Calculated properties

Q: What does r2SCAN meta-GGA give for MnPd14Bi (P4/mmm)?
A: The average partial charge on manganese by Bader partitioning is 0.98 e, the average partial charge on palladium by Bader partitioning is -0.12 e and the average partial charge on bismuth by Bader partitioning is 0.76 e.

Q: What does r²SCAN+rVV10 give for C10H14CuN2O7S2 (P-1)?
A: The average partial charge on nitrogen by Bader partitioning is -1.31 e, the average partial charge on hydrogen by Bader partitioning is 0.34 e, the average partial charge on copper by Bader partitioning is 1.20 e, the average partial charge on carbon by Bader partitioning is 0.18 e, the average partial charge on oxygen by Bader partitioning is -1.33 e and the average partial charge on sulfur by Bader partitioning is 2.13 e.

Q: What does r2SCAN meta-GGA give for Sr2CuPuS5 (Cmc2_1)?
A: The average partial charge on strontium by Bader partitioning is 1.55 e, the average partial charge on copper by Bader partitioning is 0.59 e, the average partial charge on plutonium by Bader partitioning is 1.93 e and the average partial charge on sulfur by Bader partitioning is -1.13 e.

Q: What does r2SCAN meta-GGA give for YRh2Sb2 (P4/nmm)?
A: The average partial charge on yttrium by Bader partitioning is 1.77 e, the average partial charge on rhodium by Bader partitioning is -0.92 e and the average partial charge on antimony by Bader partitioning is 0.03 e.

Task: estimate the r2SCAN meta-GGA result for SrCu2Si2 (I4/mmm).
Answer: average partial charge on strontium by Bader partitioning 1.35 e, average partial charge on copper by Bader partitioning -0.24 e and average partial charge on silicon by Bader partitioning -0.43 e

Task: estimate the r2SCAN meta-GGA result for MoCr2Ga (Ama2).
Answer: average partial charge on molybdenum by Bader partitioning -0.17 e, average partial charge on chromium by Bader partitioning 0.35 e and average partial charge on gallium by Bader partitioning -0.53 e

Q: What does r²SCAN+rVV10 give for ordered Cs0.6Na0.4I0.6Cl0.4 (I4/mmm)?
A: The average partial charge on cesium by Bader partitioning is 0.82 e, the average partial charge on sodium by Bader partitioning is 0.87 e, the average partial charge on iodine by Bader partitioning is -0.81 e and the average partial charge on chlorine by Bader partitioning is -0.89 e.

Q: What does r²SCAN+U give for Mg3V2Si4O14 (C2/c)?
A: The average partial charge on magnesium by Bader partitioning is 1.78 e, the average partial charge on vanadium by Bader partitioning is 1.94 e, the average partial charge on silicon by Bader partitioning is 3.33 e and the average partial charge on oxygen by Bader partitioning is -1.61 e.

Task: estimate the r2SCAN meta-GGA result for La4RuSn3 (Pmm2).
Answer: average partial charge on lanthanum by Bader partitioning 1.23 e, average partial charge on ruthenium by Bader partitioning -1.24 e and average partial charge on tin by Bader partitioning -1.23 e

Q: What does r2SCAN meta-GGA give for Pd12Ag5Au (C2/m)?
A: The average partial charge on palladium by Bader partitioning is -0.05 e, the average partial charge on silver by Bader partitioning is 0.15 e and the average partial charge on gold by Bader partitioning is -0.18 e.

Q: What does r2SCAN meta-GGA give for V2Fe3Pt4 (C2/m)?
A: The average partial charge on vanadium by Bader partitioning is 1.19 e, the average partial charge on iron by Bader partitioning is 0.51 e and the average partial charge on platinum by Bader partitioning is -0.98 e.

Task: estimate the r2SCAN meta-GGA result for TiIrO4 (Pc).
Answer: average partial charge on titanium by Bader partitioning 2.35 e, average partial charge on iridium by Bader partitioning 1.85 e and average partial charge on oxygen by Bader partitioning -1.05 e

Task: estimate the r2SCAN meta-GGA result for Ag5Au6Ga (Cmmm).
Answer: average partial charge on silver by Bader partitioning 0.20 e, average partial charge on gold by Bader partitioning -0.27 e and average partial charge on gallium by Bader partitioning 0.61 e

Q: What does r2SCAN meta-GGA give for CaY2BiO6 (R3)?
A: The average partial charge on calcium by Bader partitioning is 1.59 e, the average partial charge on yttrium by Bader partitioning is 2.23 e, the average partial charge on bismuth by Bader partitioning is 2.10 e and the average partial charge on oxygen by Bader partitioning is -1.36 e.

Task: estimate the r²SCAN+U result for NaCoPaO4 (Imma).
Answer: average partial charge on sodium by Bader partitioning 0.88 e, average partial charge on cobalt by Bader partitioning 1.38 e, average partial charge on protactinium by Bader partitioning 2.89 e and average partial charge on oxygen by Bader partitioning -1.28 e

Task: estimate the r²SCAN+rVV10 result for Ba4SnP4 (P42/nmc).
Answer: average partial charge on barium by Bader partitioning 1.35 e, average partial charge on tin by Bader partitioning 0.78 e and average partial charge on phosphorus by Bader partitioning -1.54 e

Task: estimate the r2SCAN meta-GGA result for (H3O)LiSO4 (Pna2_1).
Answer: average partial charge on lithium by Bader partitioning 0.91 e, average partial charge on hydrogen by Bader partitioning 0.68 e, average partial charge on sulfur by Bader partitioning 4.10 e and average partial charge on oxygen by Bader partitioning -1.41 e

Q: What does r2SCAN meta-GGA give for AgPd2(PO4)2 (Fddd)?
A: The average partial charge on silver by Bader partitioning is 1.02 e, the average partial charge on palladium by Bader partitioning is 1.11 e, the average partial charge on phosphorus by Bader partitioning is 3.86 e and the average partial charge on oxygen by Bader partitioning is -1.37 e.

Task: estimate the r2SCAN meta-GGA result for Al5As2PSe3 (Pmm2).
Answer: average partial charge on aluminum by Bader partitioning 2.16 e, average partial charge on arsenic by Bader partitioning -2.09 e, average partial charge on phosphorus by Bader partitioning -2.19 e and average partial charge on selenium by Bader partitioning -1.48 e

Q: What does r2SCAN meta-GGA give for MgAg5Au6 (Cmmm)?
A: The average partial charge on magnesium by Bader partitioning is 1.64 e, the average partial charge on silver by Bader partitioning is 0.15 e and the average partial charge on gold by Bader partitioning is -0.40 e.

Q: What does r2SCAN meta-GGA give for Li2PdP2O7 (Imma)?
A: The average partial charge on lithium by Bader partitioning is 0.91 e, the average partial charge on palladium by Bader partitioning is 0.95 e, the average partial charge on phosphorus by Bader partitioning is 3.87 e and the average partial charge on oxygen by Bader partitioning is -1.50 e.

Q: What does r²SCAN+rVV10 give for C12H13ClN2O4 (P-1)?
A: The average partial charge on carbon by Bader partitioning is 0.28 e, the average partial charge on hydrogen by Bader partitioning is 0.38 e, the average partial charge on oxygen by Bader partitioning is -1.23 e, the average partial charge on nitrogen by Bader partitioning is -1.33 e and the average partial charge on chlorine by Bader partitioning is -0.76 e.

Q: What does r2SCAN meta-GGA give for Zr2Ga (P6_3/mmc)?
A: The average partial charge on zirconium by Bader partitioning is 0.79 e and the average partial charge on gallium by Bader partitioning is -1.58 e.

Task: estimate the r2SCAN meta-GGA result for Ca6Ni2Cu (Immm).
Answer: average partial charge on calcium by Bader partitioning 1.13 e, average partial charge on nickel by Bader partitioning -1.91 e and average partial charge on copper by Bader partitioning -2.11 e

Q: What does r2SCAN meta-GGA give for YZrNbN3 (P21/m)?
A: The average partial charge on yttrium by Bader partitioning is 1.91 e, the average partial charge on zirconium by Bader partitioning is 2.06 e, the average partial charge on niobium by Bader partitioning is 1.49 e and the average partial charge on nitrogen by Bader partitioning is -1.82 e.

Task: estimate the r2SCAN meta-GGA result for Sc6AuZn5 (Cmmm).
Answer: average partial charge on scandium by Bader partitioning 1.49 e, average partial charge on gold by Bader partitioning -2.16 e and average partial charge on zinc by Bader partitioning -1.35 e

Task: estimate the r²SCAN+U+rVV10 result for TlCaVBr6 (C2/c).
Answer: average partial charge on thallium by Bader partitioning 0.73 e, average partial charge on calcium by Bader partitioning 1.56 e, average partial charge on vanadium by Bader partitioning 1.65 e and average partial charge on bromine by Bader partitioning -0.66 e

Task: estimate the r2SCAN meta-GGA result for Li6GeO4Br2 (F-43m).
Answer: average partial charge on lithium by Bader partitioning 0.90 e, average partial charge on germanium by Bader partitioning 2.43 e, average partial charge on oxygen by Bader partitioning -1.50 e and average partial charge on bromine by Bader partitioning -0.90 e

Task: estimate the r2SCAN meta-GGA result for Ca2Ag6P5 (I4/mmm).
Answer: average partial charge on calcium by Bader partitioning 1.47 e, average partial charge on silver by Bader partitioning 0.10 e and average partial charge on phosphorus by Bader partitioning -0.72 e

Task: estimate the r²SCAN+U+rVV10 result for CsSrVI6 (C2).
Answer: average partial charge on cesium by Bader partitioning 0.84 e, average partial charge on strontium by Bader partitioning 1.54 e, average partial charge on vanadium by Bader partitioning 1.48 e and average partial charge on iodine by Bader partitioning -0.64 e

Q: What does r2SCAN meta-GGA give for BaPa2N4 (Fd-3m)?
A: The average partial charge on barium by Bader partitioning is 1.45 e, the average partial charge on protactinium by Bader partitioning is 2.53 e and the average partial charge on nitrogen by Bader partitioning is -1.63 e.

Q: What does r2SCAN meta-GGA give for Ag2Zn2Mo3O12 (P1)?
A: The average partial charge on silver by Bader partitioning is 0.74 e, the average partial charge on zinc by Bader partitioning is 1.47 e, the average partial charge on molybdenum by Bader partitioning is 2.72 e and the average partial charge on oxygen by Bader partitioning is -1.05 e.